TiTaWMo in F-43m, cubic, Re_Mo defect, site fraction 1/8 / r²SCAN / unit-cell edge length a 6.380 angstrom / average nearest-neighbor distance at the 8-coordinate dopant site 2.747 angstrom / volumetric strain based on volume per atom -0.304 %
pyrite-type SiN2, Ru_Si defect, dopant: Ru, 12.5% / r²SCAN / unit-cell edge length a 4.500 angstrom / average nearest-neighbor distance at the 6-coordinate dopant site 2.012 angstrom / volumetric strain based on volume per atom 4.075 %
WMo3CrC5 in Amm2, orthorhombic, Cu_Cr defect, site fraction 1/5 / r²SCAN / unit-cell edge length a 2.794 angstrom / b-axis length 2.890 angstrom / unit-cell edge length c 24.82 angstrom / average nearest-neighbor distance at the 6-coordinate dopant site 2.246 angstrom / volumetric strain based on volume per atom 0.573 %
Bi3Se4 in R-3m, rhombohedral, Ti_Bi defect (site 1 of 2), site fraction 1/12 / r²SCAN+D3(BJ) / unit-cell edge length a 4.280 angstrom / unit-cell edge length c 37.57 angstrom / average nearest-neighbor distance at the 6-coordinate dopant site 2.708 angstrom / volumetric strain based on volume per atom -2.307 %
Ruddlesden-Popper Ba2ZrO4 in I4/mmm, Gd substituting for Zr, 1 in 5 / GGA-PBEsol / unit-cell edge length a 4.225 angstrom / unit-cell edge length c 13.24 angstrom / average nearest-neighbor distance at the 6-coordinate dopant site 2.198 angstrom / volumetric strain based on volume per atom 1.894 %
Zr5Te4 in I4/m, tetragonal, Ta_Zr defect (12-fold site), dopant: Ta, 10% / r²SCAN / unit-cell edge length a 10.77 angstrom / unit-cell edge length c 3.884 angstrom / average nearest-neighbor distance at the 12-coordinate dopant site 3.098 angstrom / volumetric strain based on volume per atom -1.508 %
Ba2SrB2O6 in R-3m, Si substituting for B, 1 in 8 / r²SCAN / unit-cell edge length a 5.541 angstrom / unit-cell edge length c 18.94 angstrom / average nearest-neighbor distance at the 3-coordinate dopant site 1.611 angstrom / volumetric strain based on volume per atom 1.623 %
Cu3Nb2O8 in P-1, Rh substituting for Nb, 1 in 4 / r²SCAN (remark: not the ground state; doubtful) / unit-cell edge length a 5.172 angstrom / b-axis length 5.410 angstrom / unit-cell edge length c 5.972 angstrom / average nearest-neighbor distance at the 6-coordinate dopant site 1.989 angstrom / volumetric strain based on volume per atom -1.903 %
CoPtSe4, 2D form / r²SCAN / unit-cell edge length a 3.510 angstrom / b-axis length 6.099 angstrom / thickness between the outermost atoms 2.747 angstrom
Ca3CoIn3Sn2 in P-62m, hexagonal / r²SCAN / unit-cell edge length a 8.077 angstrom / unit-cell edge length c 3.923 angstrom
ordered Hg0.25Zn0.75Te in R3m, rhombohedral, Bi_Te defect (site 4 of 4), site fraction 1/16 / r²SCAN / unit-cell edge length a 4.390 angstrom / unit-cell edge length c 43.58 angstrom / average nearest-neighbor distance at the 4-coordinate dopant site 2.672 angstrom / volumetric strain based on volume per atom 0.294 %
InAl3P4 in P-4m2, Sn substituting for In, 1 in 4 / r²SCAN / unit-cell edge length a 3.943 angstrom / unit-cell edge length c 11.17 angstrom / average nearest-neighbor distance at the 4-coordinate dopant site 2.566 angstrom / volumetric strain based on volume per atom 0.175 %
ordered Ge0.4Si0.6 in Imma, orthorhombic / r²SCAN / unit-cell edge length a 3.910 angstrom / b-axis length 3.912 angstrom / unit-cell edge length c 27.57 angstrom
Ti2NbAl9 in I4/mmm, tetragonal / r²SCAN / unit-cell edge length a 3.824 angstrom / unit-cell edge length c 25.75 angstrom
L11 PtCu in R-3m, rhombohedral, Pb_Pt defect, site fraction 1/16 / r²SCAN / unit-cell edge length a 2.746 angstrom / unit-cell edge length c 12.76 angstrom / average nearest-neighbor distance at the 12-coordinate dopant site 2.762 angstrom / volumetric strain based on volume per atom 2.017 %
orthorhombic Cu2GeSe3 in Imm2, orthorhombic, Pd_Cu defect, site fraction 1/10 / r²SCAN / unit-cell edge length a 3.969 angstrom / b-axis length 11.77 angstrom / unit-cell edge length c 5.586 angstrom / average nearest-neighbor distance at the 4-coordinate dopant site 2.472 angstrom / volumetric strain based on volume per atom 0.807 %
ordered Ga0.625Al0.375P in Pm, monoclinic, N_P defect (site 1 of 8), site fraction 1/16 / r²SCAN / unit-cell edge length a 6.614 angstrom / b-axis length 3.822 angstrom / unit-cell edge length c 12.66 angstrom / average nearest-neighbor distance at the 4-coordinate dopant site 2.070 angstrom / volumetric strain based on volume per atom -3.335 %
Hf2TiPd4As4 in Pm, Si substituting for As (next to 2 Hf, 4 Pd and 1 Ti), 1 in 16 / r²SCAN / unit-cell edge length a 6.471 angstrom / b-axis length 3.856 angstrom / unit-cell edge length c 7.675 angstrom / average nearest-neighbor distance at the 7-coordinate dopant site 2.608 angstrom / volumetric strain based on volume per atom -0.286 %
TaTiMo2Al12 in I4/mmm, tetragonal / r²SCAN / unit-cell edge length a 5.377 angstrom / unit-cell edge length c 16.81 angstrom
Mg9Si5 in P63/m, Ru substituting for Si (site 1 of 3), 1 in 10 / r²SCAN / unit-cell edge length a 7.171 angstrom / unit-cell edge length c 12.14 angstrom / average nearest-neighbor distance at the 9-coordinate dopant site 2.698 angstrom / volumetric strain based on volume per atom -0.391 %
Zr2CoNiSb2 in I-42d, tetragonal / r²SCAN / unit-cell edge length a 6.091 angstrom / unit-cell edge length c 12.18 angstrom / calculated density 7.994 g cm⁻³ / average distance from each atom to its closest neighbor 2.627 angstrom / shortest nearest-neighbor distance 2.619 angstrom
cubic CaF2, Ba_Ca defect, dopant: Ba, 6.25% / HSE / unit-cell edge length a 5.518 angstrom / average nearest-neighbor distance at the 8-coordinate dopant site 2.571 angstrom / volumetric strain based on volume per atom 2.797 %
TaW3Se8 in Imm2, As substituting for Se (site 4 of 4), 1 in 16 / r²SCAN+D3(BJ) / unit-cell edge length a 3.336 angstrom / b-axis length 25.89 angstrom / unit-cell edge length c 5.786 angstrom / average nearest-neighbor distance at the 3-coordinate dopant site 2.534 angstrom / volumetric strain based on volume per atom -0.099 %
Mg2Ge in P4/nmm, tetragonal, Cd_Mg defect (12-fold site), site fraction 1/16 / r²SCAN / unit-cell edge length a 4.201 angstrom / unit-cell edge length c 6.925 angstrom / average nearest-neighbor distance at the 12-coordinate dopant site 3.010 angstrom / volumetric strain based on volume per atom 0.137 %
UScS3 in Cmcm, As substituting for S (site 1 of 2), 5.56% As / GGA-PBEsol / unit-cell edge length a 3.663 angstrom / b-axis length 12.03 angstrom / unit-cell edge length c 8.958 angstrom / average nearest-neighbor distance at the 4-coordinate dopant site 2.731 angstrom / volumetric strain based on volume per atom 0.557 %
NbW in P4/nmm, tetragonal / r²SCAN / unit-cell edge length a 3.214 angstrom / unit-cell edge length c 6.507 angstrom / calculated density 13.67 g cm⁻³ / average distance from each atom to its closest neighbor 2.774 angstrom / shortest nearest-neighbor distance 2.748 angstrom
ZrTi6VN4 in Amm2, orthorhombic / r²SCAN / unit-cell edge length a 6.098 angstrom / b-axis length 6.999 angstrom / unit-cell edge length c 7.076 angstrom
skutterudite RhP3, S_P defect, site fraction 1/24 / r²SCAN / unit-cell edge length a 8.033 angstrom / average nearest-neighbor distance at the 4-coordinate dopant site 2.367 angstrom / volumetric strain based on volume per atom 0.227 %
ordered W0.75Mo0.25O3 in Pmm2, orthorhombic, Ta_W defect (site 2 of 2), site fraction 1/6 / r²SCAN / unit-cell edge length a 5.345 angstrom / b-axis length 10.67 angstrom / unit-cell edge length c 3.973 angstrom / average nearest-neighbor distance at the 5-coordinate dopant site 1.934 angstrom / volumetric strain based on volume per atom 0.940 %
Ag5Al3 in R3m, rhombohedral / r²SCAN / unit-cell edge length a 2.923 angstrom / unit-cell edge length c 54.10 angstrom
Sc3Ta2NbC6, (010) film, about 14 Å thick ({11-20} on the underlying hexagonal axes) / GGA-PBEsol / unit-cell edge length a 5.493 angstrom / b-axis length 5.567 angstrom / average distance from each atom to its closest neighbor 2.170 angstrom / thickness between the outermost atoms 12.66 angstrom
scheelite-type BaWO4 in I41/a, Ru substituting for W, 1 in 4 / r²SCAN / unit-cell edge length a 5.628 angstrom / unit-cell edge length c 12.73 angstrom / average nearest-neighbor distance at the 4-coordinate dopant site 1.773 angstrom / volumetric strain based on volume per atom -0.187 %